Computed values

Calculations on an extra Ru atom in organosilicate glass (SiCOH) with one methyl group to each Si (mean over cells' lowest sites) with r2SCAN (remark: not checked against measurements; the glass is a bond-switching model) yield a transition level above valence band (+2/+1) of 0.82 eV, a transition level above valence band (+1/0) of 2.13 eV and a transition level above valence band (0/-1) of 4.62 eV. Calculations on the gas-phase oxidative addition Ir(Me-amd)(CO) + HCl → IrH(Me-amd)Cl(CO) (Me-amd: N,N'-dimethylacetamidinate) with r2SCAN-D4//ωB97X-D3(BJ) (remark: the same calculation in ωB97M-V missed its lab check on transition metals' reaction enthalpies) yield a reaction enthalpy at 298 K of -222.4 kJ/mol. Calculations on tungsten carbide (WC) in No. 187 (structure type WC, tensile axis ∥ [10-10], other σ<sub>ij</sub> = 0) with r2SCAN yield a distance between the W-C neighbours that the load stretches most (at 0% tensile strain) of 2.199 Å, a distance between the W-C neighbours that the load stretches most (at 1% tensile strain) of 2.208 Å, a distance between the W-C neighbours that the load stretches most (at 2.5% tensile strain) of 2.222 Å, a distance between the W-C neighbours that the load stretches most (at 5% tensile strain) of 2.248 Å, a distance between the W-C neighbours that the load stretches most (at 7.5% tensile strain) of 2.278 Å and a distance between the W-C neighbours that the load stretches most (at 10% tensile strain) of 2.310 Å. With CCSD(T)//ωB97X-D3(BJ), we obtain for the gas-phase protolysis SiHCl3 + H2O2 → SiCl3OOH + H2 (remark: the same calculation in ωB97M-V missed its lab check on activation energies) an activation enthalpy at 298 K (from separated reactants, singlet path) of 145.2 kJ/mol.